Crystal, Space group, Method, Vzz at the In nucleus [×10²¹ V/m²], EFG asymmetry (In), Unsigned quadrupole coupling constant (QCC) of In [MHz], Highest In NQR frequency [MHz], Vzz at the Ge nucleus [×10²¹ V/m²], EFG asymmetry (Ge)
Au5InGe, P4/mmm, r²SCAN, -3.72, 0.00, 69.4, 11.6, 6.76, 0.00